1. ordered AlP0.6As0.4 (#5), neutral P vacancy (V(P)) (site 1 of 2), simulation box of 30 atoms: DD-r2SCANH calculated gap between filled and empty levels 1.041 eV, net spin moment of the cell 0.999 μB, largest spin moment on one atom 0.068 μB
2. AlBaGeF (#129), neutral Cu in an interstitial position (Cu(i)), simulation box of 32 atoms: hybrid DFT (HSE06) calculated gap between filled and empty levels 0.000 eV
3. AlIn6As2Sb5 (#8), neutral In on the Sb site (In(Sb)) (site 1 of 5), simulation box of 42 atoms: HISS (remark: doubtful: the moment doesn't fit the electron count, so bands are partly filled on this k-mesh) calculated gap between filled and empty levels 0.000 eV, net spin moment of the cell 0.998 μB, largest spin moment on one atom 0.122 μB
4. Cs2IrOCl5 (Cmcm), N substituting for O, 1 in 4: GW (G₀W₀@r2SCAN) calculated gap between filled and empty levels 2.678 eV
5. OsTl2NiO6 (#225), Ni-site In (In(Ni)), 1 out of 4: optB86b-vdW (remark: not the ground state; doubtful: the moment doesn't fit the electron count, so bands are partly filled on this k-mesh) calculated gap between filled and empty levels 0.000 eV
6. Sn3Zr2S3Se7 (#1): DFT (LDA) calculated gap between filled and empty levels 0.000 eV
7. β-indium monoselenide (#194), Se-site Be (Be(Se)), 1 out of 16: HSE06+D3(BJ) calculated gap between filled and empty levels 0.000 eV
8. In2S2Se (#15): SOGGA calculated gap between filled and empty levels 0.000 eV
9. InGaAl3N5 (Cm), neutral Al vacancy (site 2 of 3), 30-atom cell: DSH calculated gap between filled and empty levels 1.319 eV, net spin moment of the cell 3 μB, largest spin moment on one atom 0.626 μB
10. MgGeSn2O6 (#146), Sn-site Ga (Ga(Sn)) (site 2 of 2), 1 out of 8: hybrid DFT (HSE06) calculated gap between filled and empty levels 1.316 eV, net spin moment of the cell 1 μB, largest spin moment on one atom 0.330 μB
11. SnMgRbCs (#38), neutral Mg vacancy (V(Mg)), simulation box of 32 atoms: r2SCAN+D3(BJ) calculated gap between filled and empty levels 0.184 eV
12. ordered GaSe0.75S0.25 (#187), neutral Ga on the Se site (Ga(Se)) (site 3 of 3), simulation box of 48 atoms: HSE06+D3(BJ) calculated gap between filled and empty levels 0.000 eV